[DFT (r2SCAN)] Ba3SrZr2Sn2O12 (I4mm) (remark: doubtful: the cell and its end members may not have kept one structure): enthalpy of mixing ΔH_mix from the P4/mmm end members Ba2ZrSnO6 and Sr2ZrSnO6 = 0.852 meV per atom